Calculated properties

## Zr at the Σ5 symmetric tilt grain boundary on the (310) plane with [001] tilt axis in fcc Al, one solute atom per 1.01 nm²
RPBE results
remark: only its sign in r2SCAN was checked against measurements; may depend on the cell's size
free-surface minus interface segregation energy per solute atom (Rice-Wang, negative = embrittling), with the solute at its as-cleaved surface site: 1.09 eV

## ordered inverse spinel SnZn2O4 (P4_122, #91), As_O defect, on the 8d site with 3 Zn + 1 Sn neighbours at a mean 2.04 Å, in the growth that favours it most, with chemical potentials relative to the elements of 0 eV for As and -2.62 eV for O
r2SCAN with HSE06 band edges results
remark: not checked against measurements
defect formation energy ΔHD,q (q = +2, EF = EV): -0.96 eV

## the aqueous cleavage of the Si-O bond of Si(OSiH3)3-OH (a cluster model of SiO2) by water (helped by NH3), 3 further explicit waters, etchant at 1 mol/L, an alternative to the lowest path found, associative path
PBE0-D3(BJ)/SMD//B3LYP-D4 results
remark: this method missed its lab check
activation free energy at 25 °C (largest rise from the reactants or any earlier minimum): 67.7 kJ/mol

## protolytic ligand exchange Ni(acac)2 + HI → Ni(acac)I + Hacac in the gas phase, Hacac: acetylacetone (enol), acac: acetylacetonate
transition-state theory with Eckart tunneling on PW6B95-D3(BJ)//ωB97X-D3(BJ) (ωB97X-V for some structures) results
remark: the same calculation in ωB97M-V missed its lab check on rates; a ground state's spin is unsure; overstated, as the saddle lies below the reactants
log10 of the bimolecular rate constant in cm³/(molecule·s) at 100 °C (high-pressure limit): -12.4
log10 of the bimolecular rate constant in cm³/(molecule·s) at 200 °C (high-pressure limit): -12.5
log10 of the bimolecular rate constant in cm³/(molecule·s) at 300 °C (high-pressure limit): -12.6
log10 of the bimolecular rate constant in cm³/(molecule·s) at 400 °C (high-pressure limit): -12.7